Simulation summary

| Formula | Symmetry | System | Method | Remark | Result |
|---|---|---|---|---|---|
| MoSi4C5 | P3m1 | Sb replacing Si (site 4 of 4), 1 in 16 | GFN1-xTB (tight binding) | - | density of states within about 0.4 eV of the Fermi energy 0.297 states/eV per atom |
| In2GaSb3 | Imm2 | - | MACE-MPA-0 (machine-learned potential) | without LO-TO splitting | highest-frequency Γ mode without LO–TO splitting 196 1/cm |
| SrMgHfTiO6 | Pmmm | - | RPBE | doubtful: the cell and its end members may not have kept one structure | mixing energy relative to Sr2HfTiO6 and Mg2HfTiO6 in the P4/mmm structure 3.010 meV atom⁻¹ |
| SnSe2 | - | Bi replacing Sn in a sheet, 14.3% Bi | DFT-LDA | doubtful: the moment doesn't fit the electron count, so bands are partly filled on this k-mesh | net spin magnetic moment per cell 0.778 μ_B; largest atomic spin magnetic moment 0.105 μ_B |
| GeSiO4 | C2221 | - | r²SCAN | - | E_f -2.4 eV per atom |
| PdNb2S6 | C2/m | - | DFT-LDA | - | density of states within about 0.2 eV of the Fermi energy 0.163 states/eV per atom |
| HfTiCo2Sb2 | R3m | - | PET-OMat-S (machine-learned potential) | - | atomic volume 18 Å³/atom |
| zinc-blende ZnS | - | neutral Zn monovacancy, 32-atom cell | DFT-LDA | doubtful: the moment doesn't fit the electron count, so bands are partly filled on this k-mesh | net spin magnetic moment per cell 0.834 μ_B; largest atomic spin magnetic moment 0.129 μ_B |